First-principles data

At the r2SCAN+rVV10 level, a (10-11)-oriented In2Se surface (P-3m1, trigonal) (8.9-Å-thick slab) shows a density of states within about 0.2 eV of the Fermi level of 0.349 states/eV per atom. According to TM, a (10-11)-oriented PtRu surface (R-3m, rhombohedral) (9.3-Å-thick slab) (remark: doubtful: it includes the strain energy of another functional's geometry) has a surface energy of 2.8 J/m2. At the r2SCAN meta-GGA level, a substitutional lithium impurity at the copper site (Li_{Cu}) in CoFeCuGe2 (Pmma, orthorhombic) (Li doping level: 25%) shows a density of states within about 0.4 eV of the Fermi level of 0.550 states/eV per atom. According to MACE-MPA-0 (machine-learned potential), a neutral indium-on-silver antisite defect (In_{Ag}) (11-fold site) in In3Ag3Ni4 (P-3m1, trigonal) (30 atoms per supercell, pure elements as reference) has a defect formation energy of -0.7 eV. At the r2SCAN+D3(BJ) level, the (11-20) surface of Mg3TiRh4 (R-3m) (10.9 Å film) shows a density of states within about 0.2 eV of the Fermi level of 0.452 states/eV per atom. According to HSE06 hybrid DFT, Cl substituting for O (5-fold site) in orthorhombic CaVO3 (Pnma) (4.17% Cl) has a net spin moment of the cell of 9 μB and a largest spin moment on one atom of 1.175 μB. According to r2SCAN meta-GGA, a neutral As vacancy (site 2 of 2) in Al5As3Se3 (Pm) (33-atom cell) has a theoretical widest gap near the Fermi level of 0.533 eV and a theoretical gap between filled and empty levels of 0.533 eV. At the r2SCAN meta-GGA level, Ga5AlAg2Ca2 (Amm2, orthorhombic) (remark: doubtful: the k-mesh, or the interpolation on it, may be too coarse) shows a lattice constant a of 5.854 Å, a lattice constant b of 5.855 Å and a lattice constant c of 11.70 Å. According to r2SCAN meta-GGA, a (10-11)-oriented Ta3C2 surface (R-3c, rhombohedral) (4.5-Å-thick slab) has a theoretical band gap of 0.0 eV. At the r2SCAN+D3(BJ)-ATM level, Sn substituting for Ga (14-fold site) in ScRuGa3 (Pm-3m) (1 in 18) shows a density of states within about 0.4 eV of the Fermi level of 0.325 states/eV per atom. At the TASK level, HfTeSe4 (C2/m, monoclinic) shows a theoretical smallest direct gap of 1.171 eV. At the OFR2 level, a neutral oxygen self-interstitial (O_{i}) in ZrFe2O5 (Cmcm, orthorhombic) (48 atoms/cell) shows a theoretical widest gap near the Fermi level of 0.721 eV and a theoretical gap between filled and empty levels of 0.721 eV. At the r2SCAN-L level, ZnInAsSe (R3m) shows a theoretical band gap of 0.4 eV. According to r2SCAN meta-GGA, a (10-10)-oriented CuBaO2 surface (P3_121, trigonal) (11.4-Å-thick slab) has a mean distance to the nearest neighbour of 2.025 Å, a distance between the film's outermost nuclei of 10.97 Å and a shortest distance between two atoms of 1.778 Å. According to DFT (PBEsol), a (001)-oriented AlMg5Ca6 surface (Immm, orthorhombic) (8.2-Å-thick slab) has a work function of 3.2 eV. At the optB88-vdW level, a (11-20)-oriented VTiN surface (P3m1, trigonal) (4.3-Å-thick slab) shows a work function of 3.1 eV. At the vdW-DF-cx level, a substitutional bismuth impurity at the ruthenium site (Bi_{Ru}) in modified-fluorite RuO2 (sublattice concentration 1/8) shows a density of states within about 0.4 eV of the Fermi level of 0.600 states/eV per atom. At the DFT (PBEsol) level, Pt substituting for Pd in Y2RhPd (P4/mmm) (1 in 8) shows a substitution energy of -0.6 eV. According to r2SCAN meta-GGA, a substitutional cadmium impurity at the gallium site (Cd_{Ga}) (site 3 of 3) in AlGaSb2 (Pmm2, orthorhombic) (sublattice concentration 1/6) has a lattice constant a of 4.334 Å, a lattice constant b of 4.372 Å, a lattice constant c of 18.71 Å, a mean distance from the doped site to its 4 nearest neighbours of 2.785 Å and a change in volume per atom of 1.320 %. At the r2SCAN meta-GGA level, a (110)-oriented Au4Pd4Hf surface (I4/mmm, tetragonal) (12.2-Å-thick slab) shows a surface energy of 1.1 J/m2. According to HSE06 hybrid DFT, a (100)-oriented AlAgRuTi surface (I-4m2, tetragonal) (5.6-Å-thick slab) has a theoretical band gap of 0.0 eV. At the r2SCAN meta-GGA level, a substitutional lead impurity at the indium site (Pb_{In}) in Ga4InBAs6 (P-4m2, tetragonal) (sublattice concentration 1/4) shows a substitution energy of 1.6 eV. According to HSE06 hybrid DFT, the (100) surface of InGa4Sb5 (I-4) (19.6 Å film) has an electron affinity of 3.8 eV. According to GAM, RuNbC (P4/nmm, tetragonal) has a volume of 12 Å³/atom. According to r2SCAN meta-GGA, a (100)-oriented Ti3B4 surface (Immm, orthorhombic) (4.5-Å-thick slab) has a theoretical band gap of 0.0 eV. At the DFT (PBEsol) level, a (010)-oriented Zn2CuRh3 surface (Cmmm, orthorhombic) (6.3-Å-thick slab) shows a density of states within about 0.2 eV of the Fermi level of 1.264 states/eV per atom. According to PET-OMat-S (machine-learned potential), MoCr3Nb2 (R-3m, rhombohedral) has a shear modulus (Hill average) of 51.92 GPa, a Young's modulus (Hill average) of 144.0 GPa, a highest zone-centre vibration of the computed cell of 376.5 cm⁻¹, an energy of mixing from NbCr2 and NbMo2 in the Fd-3m structure of 8.083 meV/atom, a Poisson's ratio (Hill average) of 0.386 and a longitudinal speed of sound in a polycrystal of 5.864 km/s. According to DFT-LDA, AlGa5As5Sb (Cm, monoclinic) has a theoretical widest gap near the Fermi level of 0.316 eV and a theoretical gap between filled and empty levels of 0.316 eV. According to HSE06 hybrid DFT, a neutral hydrogen interstitial (H_{i}) in GaTi (P-1, triclinic) (32-atom cell, Ti-rich growth conditions) (remark: doubtful: it includes the strain energy of another functional's geometry) has a defect formation energy of -0.6 eV. According to DFT (PBEsol), a (110)-oriented RuMnNbTi surface (P4mm, tetragonal) (19.3-Å-thick slab) has a work function of 4.6 eV. At the HISS level, a (110)-oriented CoZr2Ge surface (P2_1/m, monoclinic) (9.0-Å-thick slab) (remark: doubtful: it includes the strain energy of another functional's geometry) shows a surface energy of 2.1 J/m2. According to r2SCAN meta-GGA, InNb4Te4Se4 (F-43m, cubic) has a density of states within about 0.4 eV of the Fermi level of 0.622 states/eV per atom.